First-principles data

Crystal	Space group	Theory	Result
tetragonal Rb₃Ca₂Cl₂F₅	No. 139	DFT-r2SCAN	mh (∥ ab) 2.1 m_e
monoclinic Fr₂NaAsO₄	No. 11	DFT-r2SCAN	mh* along b 4.1 m_e; m* of holes at 2° from the normal to (100) 9.6 m_e; hole effective mass mh* at 2° from [001] 39 m_e
monoclinic SrGdF₅	No. 15	DFT-r2SCAN	effective mass of holes in the [101] direction 6.3 m_e; hole effective mass along a direction 17° from [10−1] 14 m_e
SrRuO3	P63mc	DFT-r2SCAN	mh (∥ ab) 4.2 m_e; hole effective mass along the c axis 1.2 m_e
monoclinic Cs₃Pr₂ErTe₆	No. 12	r2SCAN+rVV10	hole effective mass along the a axis 0.40 m_e; mh* along b 0.40 m_e; hole effective mass mh* normal to the (001) plane 2.6 m_e
orthorhombic Bi₄Ti₃O₁₂	No. 41	DFT-r2SCAN	hole effective mass along the a axis 3.0 m_e; hole effective mass along the c axis 4.2 m_e
triclinic K₂U₃O₈(TeO₃)₂	No. 2	DFT-r2SCAN	hole effective mass along a direction 14° from [1−10] 3.2 m_e; hole effective mass along a direction 25° from [110] 4.3 m_e; hole effective mass mh* at 2° from [001] 5.8 m_e
Hg3BrF	Imm2	r2SCAN+rVV10	mh* along b 0.13 m_e; hole effective mass along the c axis 2.4 m_e; hole effective mass along the a axis 4.2 m_e
rhombohedral Sr₄PbO₆	No. 167	DFT-r2SCAN	mh (∥ ab) 5.5 m_e; hole effective mass along the c axis 5.0 m_e
monoclinic YVW₂O₈	No. 13	r2SCAN+U	hole eff. mass (5° from ab-plane normal) 2.5 m_e; hole effective mass mh* at 5° from [100] 5.5 m_e; mh* along b 9.3 m_e
orthorhombic RbSb₂(C₂O₄)F₅	No. 19	DFT-r2SCAN	mh* along b 1.3 m_e; hole effective mass along the a axis 2.4 m_e
monoclinic Ba₂Mg₂As₃	No. 12	r2SCAN+rVV10	mh* along b 0.34 m_e; hole effective mass mh* normal to the (001) plane 0.99 m_e; hole effective mass along the a axis 8.0 m_e